First-principles data

When C3H8NO2S⁺(aq) (singlet, protonated at amine N, carboxyl O and thiol S; ligand, in any protonation state: L-cysteinate) is calculated with B3LYP-D4/C-PCM with no outer waters, the highest harmonic vibrational frequency is 3685 cm-1.
When aqueous [Cr(NH3)4(H2O)2]³⁺ (octahedral, quartet) is calculated with B3LYP-D4/C-PCM with no outer waters, the highest harmonic vibrational frequency is 3794 cm-1.
We ran B3LYP-D4/C-PCM with no outer waters on [Ba(C6H5O7)(H2O)5]⁻ in aqueous solution (distorted dodecahedral, singlet, ligand bound by 1 alcohol OH and 2 carboxyl O, protonated at coordinated alcohol O; ligand, in any protonation state: citrate) and found that its highest harmonic vibrational frequency is 3848 cm-1.
We ran B3LYP-D4/C-PCM with no outer waters on [TiF(OH)4]⁻ in aqueous solution (trigonal-bipyramidal geometry, singlet state) and found that its highest harmonic vibrational frequency is 3807 cm-1.